Task: estimate the EAM (force field) result for TaW in Cmmm (-2.4% biaxial strain in the (100) plane).
Answer: energy relative to the unstrained structure 21.49 meV per atom and mean in-plane stress σ∥ (positive = tensile) -8.438 GPa

Task: estimate the LDA result for a freestanding sheet of SnO.
Answer: electron effective mass 0.91 m_0

Task: estimate the PBEsol result for spinel CdSc₂S₄.
Answer: electron effective mass 0.24 m_0

Q: What does PBEsol give for In₂GeSiO₇ in Cm, No. 8 (remark: doubtful)?
A: The harmonic average of the effective mass of holes over crystal directions is 2.352 m_0.